Calculated properties

Calculations on pristine fcc Cu (pulled normal to (117) at 0 K with the lateral lattice held and no shear, in its smallest cell, which allows no slip) with DFT (PBEsol) (remark: not checked against measurements) yield an ideal tensile strength (ITS, max. normal stress) of 26.4 GPa.
Calculations on Ni<sub>3</sub>Si (trinickel silicide) (Pm-3m, no. 221) (ordered fcc (L1_2), tensile axis ∥ [111], σ<sub>ij</sub> = 0 except for the axial component) with r2SCAN meta-GGA (remark: this method missed its lab check; in r2SCAN an instability sets in before the peak) yield a theoretical tensile strength, taken at the first true-stress peak of 34.4 GPa and an ideal strength to Young's modulus ratio of 0.091.
With RPBE, we obtain for In<sub>2</sub>O<sub>3</sub> (indium oxide) (Ia-3, no. 206) (bixbyite structure, uniaxial tension along [110], other stresses relaxed) (remark: the same calculation in r2SCAN missed its lab check; earlier instabilities weren't tested) a theoretical tensile strength, taken at the first true-stress peak of 11.7 GPa.
Calculations on BP (F-43m) (in tension along [110], other stresses relaxed) with HSE06 on r2SCAN geometries (remark: the same calculation in r2SCAN missed its lab check; in r2SCAN an instability sets in before the peak) yield a theoretical tensile strength (estimated at the strain of the r2SCAN stress peak) of 48.9 GPa.
Calculations on Ni<sub>3</sub>Sn<sub>4</sub> (C2/m, no. 12) (Ni<sub>3</sub>Sn<sub>4</sub> prototype, axes b < c < a, β = 105°, pulled along [001] with the remaining stresses relaxed to zero) with r2SCAN meta-GGA (remark: this method missed its lab check) yield a theoretical tensile strength, taken at the first true-stress peak of 7.54 GPa and an ideal strength to Young's modulus ratio of 0.052.
Calculations on NbSi<sub>2</sub> (niobium disilicide) (P6<sub>2</sub>22, no. 180) (C40-type structure, tensile axis [0001], uniaxial stress state) with DFT (PBEsol) (remark: the same calculation in r2SCAN missed its lab check; in r2SCAN an instability sets in before the peak) yield a theoretical tensile strength, taken at the first true-stress peak of 36.9 GPa.
Calculations on KTaO<sub>3</sub> (potassium tantalate) (Pm-3m, no. 221) (cubic perovskite, uniaxial tension along [100], lateral stresses relaxed) with RPBE (remark: the same calculation in r2SCAN missed its lab check; in r2SCAN an instability sets in before the peak) yield a theoretical tensile strength, taken at the first true-stress peak of 26.6 GPa.
With r2SCAN+rVV10, we obtain for WS<sub>2</sub> (tungsten disulfide) (P6<sub>3</sub>/mmc, no. 194) (2H phase, stretched in the [2-1-10] direction, transverse and shear stresses relaxed) (remark: this method missed its lab check; the structure may change to another form before the highest stress) a theoretical tensile strength, taken at the first true-stress peak of 21.5 GPa and an ideal strength to Young's modulus ratio of 0.089.
Calculations on an ordered alloy with Sc substituting for 1 of 16 Ru atoms in Ru (ruthenium) (P6<sub>3</sub>/mmc, no. 194) (electrically neutral P-6m2 cell of Ru<sub>15</sub>Sc, tensile test along [0001], fully relaxed apart from the imposed strain) with DFT (PBEsol) (remark: not checked against measurements; earlier instabilities weren't tested; the pure host has one before its peak) yield a theoretical tensile strength, taken at the first true-stress peak of 33.9 GPa, an engineering strain at the peak of the tensile stress–strain curve of 13.6 % and an ideal tensile strength change (σ<sub>alloy</sub> − σ<sub>host</sub>)/σ<sub>host</sub> of -28.8 %.
Calculations on CuBe (Pm-3m, no. 221) (tensile loading in the [110] direction, uniaxial stress state) with DFT (PBEsol) (remark: the same calculation in r2SCAN missed its lab check; in r2SCAN an instability sets in before the peak) yield a theoretical tensile strength, taken at the first true-stress peak of 30.8 GPa.
Calculations on SnO<sub>2</sub> (tin dioxide) (P4<sub>2</sub>/mnm, no. 136) (rutile structure, uniaxial tensile stress along [001]) with HSE06 on r2SCAN geometries (remark: the same calculation in r2SCAN missed its lab check; in r2SCAN an instability sets in before the peak) yield a theoretical tensile strength (estimated at the strain of the r2SCAN stress peak) of 36.6 GPa.
With DFT (PBEsol), we obtain for Zr (zirconium) (P6<sub>3</sub>/mmc, no. 194) (tensile loading in the [2-1-10] direction, uniaxial stress state) (remark: the same calculation in r2SCAN missed its lab check) a theoretical tensile strength, taken at the first true-stress peak of 2.62 GPa.
Calculations on the Σ3 (110) twist grain boundary in bcc Mo (pulled perpendicular to the grain boundary at fixed cross-section and 0 K, 39-site bicrystal cell, 2.7 Å across at minimum, grains 15 Å thick, energy cutoff of 450 eV) with DFT (PBEsol) (remark: not checked against measurements; usually a few % past an instability) yield an ideal tensile strength (ITS, max. normal stress) of 42.1 GPa.
With RPBE, we obtain for CaO (calcium oxide) (Fm-3m, no. 225) (tensile loading in the [100] direction, uniaxial stress state) (remark: the same calculation in r2SCAN missed its lab check; in r2SCAN an instability sets in before the peak) a theoretical tensile strength, taken at the first true-stress peak of 8.93 GPa.
With HSE06 on r2SCAN geometries, we obtain for an ordered alloy with Sn substituting for 1 of 16 Ge atoms in Ge (germanium) (Fd-3m, no. 227) (electrically neutral R3m cell of Ge<sub>15</sub>Sn, tensile test along [111], fully relaxed apart from the imposed strain) (remark: not checked against measurements; a rough estimate, from a coarse k-mesh; earlier instabilities weren't tested) a theoretical tensile strength (estimated at the strain of the r2SCAN stress peak) of 13.9 GPa.
With r2SCAN meta-GGA, we obtain for an ordered alloy with La on 1 of 16 W sites in W (Im-3m) (neutral W15La cell of symmetry Pm-3m, in tension along [100], other stresses relaxed) (remark: not checked against measurements; earlier instabilities weren't tested) a theoretical tensile strength, taken at the first true-stress peak of 25.2 GPa, an engineering strain at the peak of the tensile stress–strain curve of 12.5 % and an ideal tensile strength change (σ<sub>alloy</sub> − σ<sub>host</sub>)/σ<sub>host</sub> of -22.1 %.
With RPBE, we obtain for Co (cobalt) (Fm-3m, no. 225) (tensile loading in the [100] direction, uniaxial stress state) (remark: the same calculation in PBEsol missed its lab check; in PBEsol an instability sets in before the peak) a theoretical tensile strength, taken at the first true-stress peak of 32.6 GPa.